Computed values

Li$_{5}$Fe$_{4}$SiO$_{16}$P$_{3}$ [No. 1] | r²SCAN+U | bulk elastic modulus: 61 GPa
RuCo$_{2}$Mg$_{3}$ [No. 164] | r2SCAN | bulk elastic modulus: 87 GPa